r²SCAN gives a Hf-on-La substitution complexed with H in an interstitial position in hexagonal La2O3 (charge +2, on the O site with 4 La at 2.37 to 2.45 Å, atom: Hf with 5 O at 2.01 to 2.12 Å and 1 H at 2.51 Å, part of the defect) a ground-state Bader charge of Hf of 2.50 e.
r²SCAN+rVV10 predicts that an F atom (bonded to Si, and to Si of the surface; one of 2 alike) of intact adsorbed SiF4 on clean β-Si3N4(0001) surface (θ = 0.67 nm⁻²) (remark: the surface is metastable, as it has a lower form; partly dissociated, with a bond stretched by over 18%; at best metastable, as a reacted form is lower) has a F–Si bond length of 1.87 Å, a F(adsorbate)-Si(surface) bond distance of 1.73 Å and a z coordinate relative to the highest non-hydrogen atom of the slab without adsorbate of 1.2 Å.
HSE06 gives a Mn-on-As substitution in As2Se3 (space group C2/m) (Wyckoff letter i, multiplicity 4, bonded to 6 Se, mean bond length 2.68 Å) (remark: this charge state isn't settled) a shortest Mn–Se bond length, q = -3 of 2.65 Å and a distance of the Mn atom from the lattice site, charge -3 of 0.21 Å.
HISS + one-dimensional multiphonon theory with HSE06 coupling gives an Al substitutional complexed with a Zn substitutional in diamond cubic Si (overall spin moment 1 μB when the defect charge is 0, 0 μB when it is -1) (remark: from an extrapolated curve; other routes probably dominate; near or past the s-wave limit, so it only shows fast capture; such values missed their lab check badly, and real capture can be far faster) a σp (direct multiphonon, 300 K, q = -1) of 1.2e-13 cm².
RPBE on r²SCAN geometries gives Sn diffusion via vacancies in RhAl (space group Pm-3m) (begun from Sn on an Rh site and an Rh vacancy, lowest pair configuration with Sn relocated to an Al site) (remark: the same calculation in r2SCAN missed its lab check; may not be converged with the cell's size; an upper bound) an activation energy for diffusion with a frozen-in vacancy concentration of 2.73 eV.
HSE06 gives 6.25 cat% Al-doped polar orthorhombic ZrO2 (Pca21) with charge-compensating vacancies on 1.56% of the oxygen sites and dopants sequentially filling neighboring cation layers perpendicular to the c axis (no external stress, supercell composition Zr30Al2O63) (remark: not checked against measurements) an average high-frequency dielectric constant ε∞ of 4.57.
HSE06 on r²SCAN+rVV10 geometries gives polar orthorhombic (Pca21) ZrO2 with La on 6.25% of the cation sites and Mo on 3.12% of the cation sites (stress-free, one quasi-random Zr29La2MoO64 cell, uniform polarization reversal with the polar and spacer layers swapping roles) a calculated electronic band gap (at the transition state) of 3.40 eV.
r²SCAN on HSE06 geometries predicts that a Mg-on-B substitution complexed with H in an interstitial position in h-BN (at the measured lattice, charge -1, spin 1/2, about Cs symmetry, nucleus: N with 3 B at 1.45 to 1.51 Å and 1 Mg at 2.25 Å, 1.51 Å from the atom with the most spin) (remark: this charge is never the stable one; in a test radical the isotropic part was over 25% off the all-electron value) has a ¹⁴N isotropic hyperfine coupling constant of 21.4 MHz and a ¹⁴N anisotropic hyperfine constant b (A∥ = a + 2b) of 2.03 MHz.